First-principles data

optB88-vdW gives the tetragonal InAl₂P₃(100) surface (I-4m2) (film 4.0 angstroms in thickness) (remark: doubtful: it includes the strain energy of another functional's geometry) a surface energy of 0.82 J/m^2.

GGA-PBEsol gives the tetragonal Ta₂Ga₃(100) surface (P4/m) (film 22.1 angstroms in thickness) a vacuum work function of 4.27 eV.

MACE-MPA-0 (machine-learned potential) gives tetragonal Mn₄CoNiCu₂Sb₄ (I-42m) a Hill-averaged shear modulus GH of 42.03 GPa, a Young's modulus (Voigt–Reuss–Hill average) of 107.8 GPa, a highest zone-center phonon frequency of the computed cell of 220.2 cm⁻¹ and an excess enthalpy over a mechanical mixture of P-4m2 Mn₂CoCuSb₂ and P-4m2 Mn₂NiCuSb₂ of -2.180 meV/atom.

HSE06@PBE predicts that the (010) surface of SnSiO4 (Cmmm) (9.7 Å film) has a calculated E_gap of 3.04 eV.